Computed values

gas-phase reaction SnH3(iBu) → SnH2 + isobutane | r²SCAN-D4//PBE0-D3(BJ) (remark: not checked against measurements) | one-step enthalpy of the transition state relative to the reactants at 298 K 201.4 kJ/mol
gas-phase reaction Ir(EtCp)(cod) → IrH(cod) + cyclo[C(CHCH3)CHCHCHCH], cod: 1,5-cyclooctadiene | optB88-vdW//PBE0-D3(BJ) (remark: the same calculation in ωB97M-V missed its lab check on main-group barriers; the saddle lies below the separated products) | Eyring activation enthalpy at 298 K (single step) 288.7 kJ/mol
the gas-phase protolysis SiHCl3 + HN(CH3)2 → SiHCl2N(CH3)2 + HCl | r²SCAN-D4//ωB97X-D3(BJ) (remark: the same calculation in ωB97M-V missed its lab check on activation energies; the saddle lies below the separated products) | ΔH‡ (298 K, singlet path, vs. separated reactants) 6.9 kJ/mol
gas-phase reaction BH2I → BI + H2 | optB88-vdW//PBE0-D3(BJ) (remark: the same calculation in ωB97M-V missed its lab check on main-group barriers) | Eyring activation enthalpy at 298 K (single step) 343.4 kJ/mol
gas-phase ligand exchange Ru(C2H5)Cp(CO)2 + AlH3 → RuHCp(CO)2 + AlH2(C2H5) | ωB97M-V//ωB97X-D3(BJ) (remark: not checked against measurements) | ΔH‡ (298 K, singlet path, vs. separated reactants) 95.8 kJ/mol
gas-phase protolysis Mo(CH2CHCH2)Cp(CO)2 + N2H4 → Mo(CH2CHCH2)(NH2NH)(CO)2 + CpH | PW6B95-D3(BJ)//ωB97X-D3(BJ) (remark: the same calculation in ωB97M-V missed its lab check on activation energies; the saddle lies below the separated products) | ΔH‡ (298 K, singlet path, vs. separated reactants) 141.2 kJ/mol
gas-phase reaction SiH3OCH(CH2N(CH3)2)(CH3) → Hdmap + SiH2, Hdmap: 1-dimethylamino-2-propanol | ωB97M-V//PBE0-D3(BJ) in PySCF (remark: this method missed its lab check on main-group barriers; the saddle lies below the separated products) | Eyring activation enthalpy at 298 K (single step) 266.4 kJ/mol
the gas-phase oxidative addition Mo(CH2CHCH2)Cp(CO) + H2O → MoH(CH2CHCH2)Cp(OH)(CO) | ωB97M-V//ωB97X-D3(BJ) (remark: this method missed its lab check on activation energies; part of the path wasn't followed, so the barrier may be higher) | ΔH‡ (298 K, singlet path, vs. separated reactants) 35.1 kJ/mol